1. Fe₃Al₂Si₃ [P-1], substitutional tellurium impurity at the aluminum site (13-fold site), 1 in 8: PBEsol+U calculated gap between filled and empty levels 0.000 eV
2. Ga₃Al₃P₄As₂ [Cm], neutral aluminum-site vacancy (next to 4 P), 36-atom cell: optB88-vdW largest spin moment on one atom 0.211 μB
3. Nb4N5 [I4/m], (100) surface, 3.4 Å film: DFT-HSE06 calculated band gap 0.00 eV
4. Sc₄SiTe₃(100) surface [I4/mmm], 14.2 Å film: DFT-HSE06 (remark: doubtful: it includes the strain energy of another functional's geometry) surface energy 0.46 J/m2
5. barium orthotitanate [P2₁/c], substitutional erbium impurity at the titanium site, 1 in 4: DFT-PBEsol net spin moment of the cell 4 μB, largest spin moment on one atom 3.049 μB
6. CaMg₅Cu₂ [Immm]: DFT-r2SCAN elastic Debye temperature 324.3 K
7. β-zirconium monosilicide, substitutional manganese impurity at the zirconium site, 1 in 12: DFT-r2SCAN lattice constant a 3.768 Å, lattice constant b 9.894 Å, lattice constant c 3.742 Å, mean distance from the doped site to its 7 nearest neighbours 2.753 Å, change in volume per atom -1.008 %
8. B₄CO₄ [I-4]: DFT-PBEsol (remark: without LO-TO splitting) highest zone-center phonon 1159 cm-1